- monoclinic Cu2SbBr6 [C2/m, no. 12]: r2SCAN+U+rVV10 calculated band gap 0.00 eV
- CrW3S8 [P-6m2]: HSE06 calculated band gap 0.00 eV
- monoclinic KVO2(SeO4)·H2O [P21/c, no. 14]: HSE06 calculated band gap 4.49 eV
- monoclinic InK2CsBr4 [P2/m, no. 10]: HSE06 calculated band gap 3.94 eV
- triclinic C20H20MnN6O10 [P-1, no. 2]: HSE06 calculated band gap 1.78 eV
- trigonal Al2La6SiS14 [P3, no. 143]: HSE06 calculated band gap 2.93 eV
- hexagonal La2Si [P-62m, no. 189]: r2SCAN calculated band gap 0.00 eV
- orthorhombic CuBSe2 [Pna21, no. 33]: HSE06 calculated band gap 2.61 eV
- triclinic C12H17NO3S [P-1, no. 2]: HSE06 calculated band gap 4.93 eV
- Pd5BiAs [P4/mmm]: HSE06 calculated band gap 0.00 eV
- orthorhombic CuSr2AsP [Pmmn, no. 59]: HSE06 calculated band gap 0.00 eV
- NaZn2GaS4 [I-42m]: r2SCAN calculated band gap 2.69 eV
- tetragonal InZnSb2 [I-42d, no. 122]: r2SCAN+rVV10 calculated band gap 0.00 eV
- orthorhombic ULiCsSe3 [Cmcm, no. 63]: r2SCAN+rVV10 calculated band gap 0.80 eV
- tetragonal ScCu3Ba2O6 [P4/mmm, no. 123]: HSE06 calculated band gap 2.50 eV
- tetragonal GaInIr2Co2Hf2 [P-4m2, no. 115]: r2SCAN calculated band gap 0.00 eV
- orthorhombic RuSbAs [Pmn21, no. 31]: HSE06 calculated band gap 0.64 eV
- triclinic C16H12N2O4S [P-1, no. 2]: HSE06 calculated band gap 3.29 eV
- cubic Cr4TaZr [F-43m, no. 216]: r2SCAN calculated band gap 0.00 eV
- monoclinic EuPS3 [P21/c, no. 14]: r2SCAN calculated band gap 0.91 eV
- orthorhombic cobalt hydrogencyanamide (CoC2N4H2) [Pnnm, no. 58]: HSE06 calculated band gap 3.33 eV
- K3GdF6 [P21/c]: HSE06 calculated band gap 8.34 eV
- Cd2ScTaO6 [P21/c]: HSE06 calculated band gap 4.23 eV
- monoclinic VU2K2Se6 [C2/m, no. 12]: r2SCAN+rVV10 calculated band gap 0.11 eV